Simulation summary

[HSE06-D3(BJ)//r2SCAN+rVV10] amorphous SiO2 surface with an OH density of 4.1 nm⁻², reaction O-H* + Ti(NMe2)4 → O-Ti(NMe2)3* + HNMe2 (Ti(NMe2)4 = tetrakis(dimethylamido)titanium) at a full inhibitor layer of acetic acid (bound by AcOH + OH* → C2H3O2* + H2O; 3.4 per nm²), less one molecule per cell,, surface cell area 1.45 nm² (remark: not checked against measurements; one patch of a glass that a learned potential made; the separated products may be too high; the slab has a lower form): net reaction energy with reactants and products at infinite separation = -1.00 eV
[r2SCAN+rVV10] Ge-terminated Si(001)-(2×1), clean apart from the reaction site, with Ge as the top atomic layer, reaction H* + H* → H2(g) (recombinative desorption) at neighbouring atoms of two dimers in one row (Ge-H and Ge-H), 2.36 nm² supercell (remark: not checked against measurements; a state with two lone dangling bonds may have a lower, spin-polarized form): overall reaction energy, products separated = 0.99 eV, ΔEr to the adsorbed product state, prior to desorption = 0.91 eV, energy of desorption of the gaseous product = 0.08 eV
[r2SCAN+rVV10//rev-vdW-DF2] *CH3C → *CH2C + *H on CoSi2(111) (Si-terminated) (remark: not checked against measurements): reaction energy with each species adsorbed separately = 0.00 eV
[r2SCAN+rVV10//rev-vdW-DF2] SiH2F* dissociation into SiHF* and H* on the Si-terminated C49-TiSi2(021) surface (a < c < b) (remark: not checked against measurements): reaction energy with each species adsorbed separately = -0.25 eV
[optB88-vdW//rev-vdW-DF2] cyclo[CCH(O)CH2CH2CHCHCH2CH2]* → cyclo[CCH(O)CH2CH2CCHCH2CH2]* + H* on Ir(111) (remark: not checked against measurements): reaction energy with each species adsorbed separately = -0.54 eV
[r2SCAN+rVV10//rev-vdW-DF2] reaction MoO2Cl2* + Si* → MoO2Cl* + SiCl* on Si-terminated hexagonal MoSi2(10-11) (remark: this method puts whole depositions too far uphill): reaction energy with each species adsorbed separately = -0.20 eV
[optB88-vdW//r2SCAN+rVV10] β-Si3N4(0001) with 6.0 OH and 6.0 NH per nm², reaction O-H* + Mo(MeCp)(CO)2(NO) → O-Mo(CO)2(NO)* + MeCpH (Mo(MeCp)(CO)2(NO) = dicarbonyl(methylcyclopentadienyl)(nitrosyl)molybdenum), 1.50 nm² cell (remark: not checked against measurements; the slab has a lower form): net reaction energy with reactants and products at infinite separation = 0.79 eV
[rev-vdW-DF2] amidine formation on Ru(0001) via Me-amd(ad) + N2H4(ad) → HMe-amd(ad) + NH2NH(ad), HMe-amd: N,N'-dimethylacetamidine, Me-amd: N,N'-dimethylacetamidinate (remark: not checked against measurements): reaction energy with each species adsorbed separately = -0.39 eV
[r2SCAN+rVV10] amorphous HfO2 surface with an OH density of 6.7 nm⁻², reaction O-H* + Hf(NMe2)4 → O-Hf(NMe2)3* + HNMe2 (Hf(NMe2)4 = tetrakis(dimethylamido)hafnium) at a full inhibitor layer of (diethylamino)trimethylsilane (bound by SiMe3(NEt2) + H* → SiC3H9* + C4H11N; 2.5 per nm²), less one molecule per cell,, surface cell area 1.19 nm² (remark: not checked against measurements; one patch of a glass that a learned potential made): ΔEr for forming the adsorbed products from the non-interacting reactants = -1.58 eV
[RPBE//rev-vdW-DF2] *CH2OH → *HCHO + *H on RuAl(100) (Al-terminated) (remark: not checked against measurements): reaction energy with each species adsorbed separately = -0.34 eV
[rev-vdW-DF2] the reaction CHC(C)OH* → CHC(C)O* + H* on Cu(111) (remark: not checked against measurements): reaction energy with each species adsorbed separately = 0.75 eV
[HSE06-D3(BJ)//r2SCAN+rVV10 with a CCSD(T) cluster correction] Si(111) capped by a monolayer of H, one on each topmost Si, etch step (*Si)SiF3 → *SiF + SiF2(g) (SiF2 leaving; once the site has reacted with 2 HF), 1.15 nm² supercell (remark: not checked against measurements): reaction energy with the products still adsorbed = 1.62 eV
[r2SCAN+rVV10//rev-vdW-DF2] scission of surface-bound Al(CH3)Cl into surface-bound AlCl and CH3 on Mo(110) (remark: this method puts whole depositions too far uphill; a pose with a barely broken bond is lower): reaction energy with each species adsorbed separately = -0.75 eV
[rev-vdW-DF2//r2SCAN+rVV10] otherwise H-covered 4H-SiC(0001), reaction SiH2(g) → SiH2* (addition to dangling bonds; the Si atom bridges the two sites) at two neighbouring top atoms (bare Si and bare Si), 0.98 nm² supercell (remark: not checked against measurements; a structure isn't fully relaxed; its electronic state is in doubt): reaction energy from separated reactants to product = -4.18 eV
[optB88-vdW//rev-vdW-DF2] SiCl2CH2CHCH2* dissociation to CH2CHCH2* + SiCl2* on NiSi2(111)-Si (remark: not checked against measurements): reaction energy with each species adsorbed separately = 0.55 eV
[HSE06-D3(BJ)//r2SCAN+rVV10] Ge(001) 2×1 surface without co-adsorbates, reaction H* + Cl* → HCl(g) (recombinative desorption) at the two atoms of one dimer (Ge-H and Sn-Cl), 2.56 nm² supercell (remark: not checked against measurements; the reference surface relaxed to a lower form): overall reaction energy, products separated = 1.72 eV, ΔEr to the adsorbed product state, prior to desorption = 1.48 eV, energy of desorption of the gaseous product = 0.24 eV
[r2SCAN on r2SCAN+rVV10 geometries] CaMgSi2O6 glass, reaction Ca-O + H2O → Ca-OH + H-O of one molecule with one Ca-O bond, at one 2.24 Å bond picked for a low transition state, with the attacked Ca bonded to 5 O, and the leaving O to 1 Si, 1 Mg and 1 Ca at angles of 99° and 107° to the bond (remark: the same calculation in r2SCAN+rVV10 missed its lab check on reaction energies; a learned potential made the glass; other bonds change too; the search is unsure in glasses with a metal; the attacked bond doesn't fully break): energy of reaction from the separated gas molecule and glass, negative when energetically favored = -0.77 eV
[r2SCAN+rVV10//rev-vdW-DF2] the reaction Ta(NH3)I2* → TaI2* + NH3* on N-terminated ε-TaN(10-11) (remark: this method puts whole depositions too far uphill): reaction energy with each species adsorbed separately = -0.21 eV
[r2SCAN+rVV10//rev-vdW-DF2] the reaction CH3N(CH)NH* → CH3N(CH)N* + H* on Pt(111) (remark: not checked against measurements): reaction energy with each species adsorbed separately = 0.17 eV
[optB88-vdW//rev-vdW-DF2] breakdown of Al(CH3)2F already adsorbed on Al/Ni-terminated NiAl(110) into Al(CH3)F* and CH3* (remark: this method puts whole depositions too far uphill): reaction energy with each species adsorbed separately = 0.22 eV
[optB88-vdW//rev-vdW-DF2] reaction AlH2(Cp)* → AlH(Cp)* + H* on Al-terminated θ-CuAl2(001) (remark: this method puts whole depositions too far uphill): reaction energy with each species adsorbed separately = 0.15 eV
[RPBE//r2SCAN+rVV10] (2×1)-reconstructed Si(001) with one substitutional P opposite the first atom in the same dimer and H coverage outside the active site, reaction Cl* + H* → HCl(g) (recombinative desorption) at neighbouring atoms of two dimers in one row (Si-Cl and Si-H), no H bonded to P, surface unit cell of 2.36 nm² (remark: not checked against measurements): overall reaction energy, products separated = 2.79 eV
[r2SCAN+rVV10//rev-vdW-DF2] step Al(acac)I2_ads → AlI2_ads + acac_ads on the Al/Co-terminated CoAl(110) slab, acac: acetylacetonate (remark: this method puts whole depositions too far uphill; an adsorbate has partly split; a bond is so stretched that an adsorbate may be little more than its pieces; the slab's lower magnetic state isn't used): reaction energy with each species adsorbed separately = 0.75 eV
[rev-vdW-DF2] dissociation of adsorbed CNH into adsorbed CN and H on the N/Ti-terminated TiN(100) surface (remark: not checked against measurements): reaction energy with each species adsorbed separately = -0.20 eV